CSi (space group P3m1), +3% uniaxial deformation along [11-20], cell otherwise fixed / PBEsol / E_strain: 13.78 meV per atom / uniaxial stress (tension positive): 13.85 GPa
MoNb4Ta (space group Cmmm), +2% uniaxial deformation along [100], cell otherwise fixed / PET-OMAD-S (machine-learned potential) / E_strain: 4.805 meV per atom / uniaxial stress (tension positive): 4.438 GPa
H6Na2Pd (space group Fm-3m), +2% strain applied along the [001] axis / PBEsol / E_strain: 0.460 meV per atom / uniaxial stress (tension positive): 0.711 GPa
HgMg3Se3Te (space group P3m1), (11-20) biaxial strain, ε = -2.4% / PBEsol / E_strain: 5.205 meV per atom / average in-plane stress (σxx + σyy)/2 (tensile > 0): -1.150 GPa
ordered Cs0.5Rb0.5Te (space group Pmc21), (001) biaxial strain, ε = +2% / r2SCAN / E_strain: 2.113 meV per atom / average in-plane stress (σxx + σyy)/2 (tensile > 0): 0.369 GPa
Ag2CsF6Rh (space group R-3), +1.6% uniaxial deformation along [11-20], cell otherwise fixed / r2SCAN / E_strain: 0.987 meV per atom / uniaxial stress (tension positive): 1.112 GPa
Cd2HgSSe3Zn (space group Pmm2), (001) biaxial strain, ε = -1.2% / Stillinger-Weber (force field) / E_strain: 2.172 meV per atom / average in-plane stress (σxx + σyy)/2 (tensile > 0): -1.149 GPa
Cd2GeSe4 (space group I-42m), (001) biaxial strain, ε = +1.6% / MACE-MPA-0 (machine-learned potential) / E_strain: 1.021 meV per atom / average in-plane stress (σxx + σyy)/2 (tensile > 0): 0.334 GPa
CaO4W (space group I41/a), -1% strain applied along the [001] axis / optB88-vdW / E_strain: 0.456 meV per atom / uniaxial stress (tension positive): -1.111 GPa
Ge2Si (space group I-4m2), [001]–[110] shear strain: +3% / PBEsol / E_strain: 4.055 meV per atom / stress in shear: 1.994 GPa
CsP3Zn4 (space group P4/mmm), +2.4% strain applied along the [001] axis / MACE-MPA-0 (machine-learned potential) / E_strain: 1.258 meV per atom / uniaxial stress (tension positive): 0.753 GPa
antiperovskite Sr3PbO (space group Pm-3m), -2% biaxial strain in the (110) plane / r2SCAN / E_strain: 7.772 meV per atom / average in-plane stress (σxx + σyy)/2 (tensile > 0): -2.352 GPa
Mg5O6Zn (space group R32), (0001) biaxial strain, ε = -0.5% / WC / E_strain: 0.456 meV per atom / average in-plane stress (σxx + σyy)/2 (tensile > 0): -1.295 GPa
BaSrPb4Te6 (space group C2/m), -2.4% uniaxial strain along [010] / r2SCAN / E_strain: 2.844 meV per atom / uniaxial stress (tension positive): -1.016 GPa
Br2Se2Zr (space group C2/m), (001) biaxial strain, ε = -1.2% / MACE-MPA-0+D3(BJ) (machine-learned potential) / E_strain: 2.060 meV per atom / average in-plane stress (σxx + σyy)/2 (tensile > 0): -1.020 GPa
Cu2LaMg (space group Fm-3m), (111)-plane biaxial strain: +3.6%, cell clamped out of plane / r2SCAN (remark: doubtful) / E_strain: 16.62 meV per atom
BaBi4Cs4Sr3 (space group I-42m), (001)-plane biaxial strain: +1.6%, cell clamped out of plane / r2SCAN / E_strain: 2.433 meV per atom / average in-plane stress (σxx + σyy)/2 (tensile > 0): 0.453 GPa
CaLi2Na2P2 (space group R-3m), -2.4% uniaxial deformation along [1-100], cell otherwise fixed / r2SCAN / E_strain: 3.527 meV per atom / uniaxial stress (tension positive): -2.492 GPa
cassiterite (O2Sn), +3.6% strain applied along the [001] axis / PET-OMAD-S (machine-learned potential) / E_strain: 13.21 meV per atom / uniaxial stress (tension positive): 9.541 GPa
N2OSi2 (space group Cmc21), [001]–[100] shear strain: +1.12% / MS-PBEl / E_strain: 0.323 meV per atom / stress in shear: 0.692 GPa
zincblende BeSe, (001) biaxial strain, ε = -0.5% / r2SCAN+rVV10 / E_strain: 0.422 meV per atom / average in-plane stress (σxx + σyy)/2 (tensile > 0): -0.740 GPa
AgF (space group P63/mmc), (0001) biaxial strain, ε = +1.2% / PET-OMat-S (machine-learned potential) / E_strain: 0.356 meV per atom / average in-plane stress (σxx + σyy)/2 (tensile > 0): 0.325 GPa
CaSn2 (space group P-3m1), +4.5% strain applied along the [11-20] axis / LDA / E_strain: 4.825 meV per atom / uniaxial stress (tension positive): 1.113 GPa
zincblende BeS, (110) biaxial strain, ε = -2% / PET-OMat-S (machine-learned potential) / E_strain: 7.840 meV per atom / average in-plane stress (σxx + σyy)/2 (tensile > 0): -4.458 GPa
In4N2PSb (space group P3m1), (0001) biaxial strain, ε = -2% / HSE06 (remark: doubtful) / E_strain: 7.390 meV per atom
rocksalt GaN, -2% strain applied along the [001] axis / r2SCAN / E_strain: 3.312 meV per atom / uniaxial stress (tension positive): -5.625 GPa
GaAl2P2As (space group I-4m2), +4.5% uniaxial strain along [110], other dimensions held / r2SCAN / E_strain: 17.00 meV per atom / uniaxial stress (tension positive): 5.696 GPa
LiHgBiF6 (space group P3), +1% uniaxial strain along [0001], other dimensions held / PBEsol / E_strain: 0.473 meV per atom / uniaxial stress (tension positive): 1.200 GPa
GeO2 (space group Pna21), +1% uniaxial deformation along [100], cell otherwise fixed / SevenNet-0 (machine-learned potential) / E_strain: 0.252 meV per atom / uniaxial stress (tension positive): 0.501 GPa
Fe5Ni (space group P4/mmm), +1.5% uniaxial strain along [001] / PET-OMat-S (machine-learned potential) (remark: not the ground state) / E_strain: 1.418 meV per atom / uniaxial stress (tension positive): 2.814 GPa
O8Sc4Ti (space group C2/m), (010) biaxial strain, ε = -0.75% / r2SCAN / E_strain: 1.175 meV per atom / average in-plane stress (σxx + σyy)/2 (tensile > 0): -2.067 GPa
ZnHgS2 (space group Pmn21), +1.5% biaxial strain in the (001) plane / r2SCAN / E_strain: 3.459 meV per atom / average in-plane stress (σxx + σyy)/2 (tensile > 0): 1.617 GPa